a-InGaZnO$_{4}$ at a low density of 5.53 g/cm³, O atom (bonded to 2 In and 1 Zn; 3.20 Å from the defect) at an O vacancy (charge 0; the missing O was bonded to 4 In; nearest metals In at 2.0 Å, In at 2.1 Å, In at 2.5 Å, In at 2.5 Å and Ga at 3.5 Å) by HSE06 on r2SCAN geometries (remark: such values missed their lab check; a learned potential made the glass) → oxygen-17 quadrupolar coupling C_Q 5.21 MHz